First-principles data

Ir2ZrSc (P4/mmm, No. 123) was studied in r²SCAN+rVV10, where its V/N equals 17.1 Å³ per atom.
Within PET-MAD-S 1.6+D3(BJ) (machine-learned potential), SbS2 (C2/m, No. 12) is found to have a V/N of 23.1 Å³ per atom.
Al3Gd2LaTe6 (P1, No. 1) was studied in MACE-MPA-0 (machine-learned potential), where its V/N equals 28.3 Å³ per atom.
Within WC, TiSiC2 (R3m, No. 160) is found to have a V/N of 11.6 Å³ per atom.
MgSnSe2 (P63mc, No. 186) was studied in rVV10, where its V/N equals 29.3 Å³ per atom.
CrMo2W (F-43m, No. 216) (-2.25% (001) biaxial strain) was studied in MACE-MPA-0 (machine-learned potential), where its V/N equals 14.4 Å³ per atom.
SrCa2O3 (P-3m1) (at 12 GPa) was studied in r²SCAN+rVV10, where its V/N equals 13.5 Å³ per atom.
Within PBEsol, Ti2Zr2SiGe (Imma, No. 74) is found to have a V/N of 17.4 Å³ per atom.